| compound | case | method | N-N distance in the transition state (breaking bond) [Å] | magnitude of the transition state's imaginary frequency (rigid slab) [cm-1] | net Bader charge on the adsorbate in the transition state [e] | zero-point correction to the forward barrier [eV] |
|---|---|---|---|---|---|---|
| N2H4* → 2 NH2* on NH-precovered Ru(0001) (5.9 NH/nm²) | 1.02 nm² surface supercell | rev-vdW-DF2 | 1.86 | 401 | -0.14 | -0.09 |
| the reaction N2H4* → 2 NH2* on Mo(110) precovered with 1.7 (CH3)3CN per nm² | 1.75 nm² cell | rev-vdW-DF2 | 1.77 | 555 | -0.22 | -0.10 |